r2SCAN+rVV10 run on Cs2O [Pnma] finished: formation energy = -1.16 eV per atom; vs experiment: Cs2O (R-3m): formation enthalpy = -82.1 kcal/mol (298 K)
r²SCAN run on Sc3Zr3Ni2 [Cm] finished: formation energy = -0.21 eV per atom
r²SCAN run on ThP2O7 [Pa-3] finished: formation energy = -2.97 eV per atom
r2SCAN+rVV10 run on IrZnAl2 [P4/mmm] finished: formation energy = -0.42 eV per atom